Simulation summary

Task: estimate the DFT-r2SCAN result for Ti3Co2Ir (space group P4/mmm).
Answer: interband ε2 (0.5 eV) 56, interband ε2 (0.75 eV) 28, interband ε2 (1 eV) 24, interband ε2 (1.25 eV) 22, interband ε2 (1.5 eV) 20 and interband ε2 (2 eV) 20

Q: What does DFT-r2SCAN give for monoclinic La₄CO₂S (space group No. 10)?
A: The mean Bader charge (La) is 1.62 e, the mean Bader charge (C) is -2.05 e, the mean Bader charge (O) is -1.47 e and the mean Bader charge (S) is -1.49 e.

Q: What does r²SCAN+rVV10 give for monoclinic IrTe₂S₆ (space group No. 12)?
A: The formation energy is -0.10 eV/atom.

Q: What does r²SCAN+U+rVV10 give for RbBiCrCl6 (space group C2)?
A: The formation energy is -1.46 eV/atom.